tetragonal Fe8Ag [I4/mmm, #139], ferromagnetic order / DFT (PBEsol) / magnetic moment: 2.17 μB per atom
rhombohedral Ba2LaRuO6 [R-3, #148], uniaxial [1-100] strain of +0.8% / r2SCAN meta-GGA / magnetic moment: 0.30 μB per atom